Within DFT-HSE06, the (010) surface of NiTi [Pnma] (6.1 Å thick layer) is found to have a vacuum work function of 4.35 eV.

The (001) surface of Au2Zn4Zr3 [C2/m] (21.0 Å thick layer) was studied in r2SCAN+SOC, where its vacuum work function equals 4.20 eV.

The (10-10) surface of Mg2MnNi3 [P63/mmc] (8.4 Å film) was studied in HISS (remark: doubtful), where its vacuum work function equals 3.86 eV.

Within DFT-PBEsol, the (11-20) surface of Zr4InGeN2 [P-6m2] (8.1 Å film) is found to have a vacuum work function of 3.31 eV.

Within DFT-HSE06, the (010) surface of CY3 [Immm] (9.9 Å thick layer) is found to have a vacuum work function of 2.61 eV.

The (110) surface of La8Ag2Al [C2/m] (9.8 Å film) was studied in DFT-HSE06, where its vacuum work function equals 2.69 eV.

The (100) surface of Pt7Ti [I4/mmm] (3.9 Å thick layer) was studied in DFT (LDA), where its vacuum work function equals 5.60 eV.

The (10-10) surface of Pt2Si3 [P63/mmc] (13.5 Å thick layer) was studied in DFT-r2SCAN, where its vacuum work function equals 4.99 eV.

Within HSEsol, the (001) surface of ordered Zr0.2Ti0.8 [I4/m] (8.3 Å thick layer) is found to have a vacuum work function of 3.93 eV.

Within DFT-HSE06, a slab model of the (110) surface of MgScZr2 (slab thickness of about 9 Å) is found to have a vacuum work function of 3.54 eV.

The (110) surface of ordered Hf0.5Zr1.5Au [P4mm] (6.9 Å thick layer) was studied in DFT (LDA), where its vacuum work function equals 3.52 eV.

A slab model of the (100) surface of AlMg2Zn2 (approximately 13 Å thick, indexed in the ordered unit cell, with In on the outermost Mg sites) was studied in HISS, where its vacuum work function equals 4.35 eV.

Within DFT-r2SCAN, the (10-10) surface of Al3FeLa3Si2 [P-62m] (6.1 Å thick layer) is found to have a vacuum work function of 2.76 eV.

Within DFT-PBEsol, the (10-10) surface of FePt5 [P-62m] (12.4 Å thick layer) is found to have a vacuum work function of 5.34 eV.

Within DFT-r2SCAN, a slab model of the (101) surface of Sb3Ti5 (≈7 Å thick, Ti → Nb substitution at the outermost Ti sites) is found to have a vacuum work function of 4.05 eV.

The (110) surface of BiInPd2Ti2 [I-42d] (4.4 Å thick layer) was studied in DFT-PBEsol, where its vacuum work function equals 4.14 eV.

A slab model of the (010) surface of Cu5Pd6Ta (thickness ≈ 12 Å, indexed as {110} in the underlying tetragonal cell) was studied in DFT (LDA), where its vacuum work function equals 4.88 eV.

The (11-20) surface of CrMoN4Ta2 [P-6m2] (4.2 Å thick layer) was studied in DFT-r2SCAN, where its vacuum work function equals 3.72 eV.

The (100) surface of MoNi2Si2 [P4/mbm] (6.7 Å thick layer) was studied in DFT-PBEsol, where its vacuum work function equals 5.16 eV.

A (001) film of PaCl4 (about 8 Å thick) was studied in DFT-r2SCAN (remark: doubtful), where its vacuum work function equals 4.99 eV.

Within HSEsol, the (010) surface of AsLaS [Pnma] (3.9 Å thick layer) (remark: doubtful) is found to have a vacuum work function of 4.85 eV.

The (110) surface of NiPdSnTi [F-43m] (4.4 Å thick layer) was studied in DFT-r2SCAN, where its vacuum work function equals 4.43 eV.

A (010) film of MgIn3Sn2 (about 14 Å thick (on the ordered crystal's own axes), with Ga for the outermost Sn) was studied in TM, where its vacuum work function equals 4.14 eV.

The (010) surface of ordered MoP1.5As0.5 [Cm] (9.4 Å thick layer) was studied in DFT-PBEsol, where its vacuum work function equals 4.42 eV.

The (100) surface of Ga2Ni5Sb [I4/mmm] (5.6 Å thick layer) was studied in DFT (LDA), where its vacuum work function equals 4.80 eV.

Within DFT-PBEsol, the (100) surface of Ge2Ni2Zr [P4/nmm] (3.8 Å thick layer) is found to have a vacuum work function of 4.54 eV.

The (010) surface of PtAu5 [Cmmm] (17.9 Å film) was studied in DFT-PBEsol (remark: doubtful: the k-mesh, or the interpolation on it, may be too coarse), where its vacuum work function equals 5.25 eV.

The (10-10) surface of HfCoAl [P-62m] (11.8 Å film) was studied in r2SCAN+rVV10, where its vacuum work function equals 4.19 eV.

The (100) surface of BaCu2Si [Pmmn] (4.2 Å thick layer) was studied in DFT-r2SCAN, where its vacuum work function equals 2.93 eV.

Within rev-vdW-DF2, the (11-20) surface of ordered W0.75Mo0.25C [P-6m2] (7.2 Å thick layer) is found to have a vacuum work function of 4.81 eV.

The (110) surface of CaRh2Y [P4/mmm] (7.1 Å thick layer) was studied in DFT-HSE06, where its vacuum work function equals 3.57 eV.

The (100) surface of Ge3NiPt2Ti3 [Imm2] (8.2 Å thick layer) was studied in DFT-r2SCAN, where its vacuum work function equals 4.19 eV.